Computed values

AMSET without the carriers' screening of phonons (r²SCAN's bands fitted to HSE06's, with spin-orbit coupling) run on ZrSe2 (zirconium(IV) selenide) (P-3m1) finished: conductivity with 10¹⁹ electrons per cm³ at 900 K by AMSET = 29 S/cm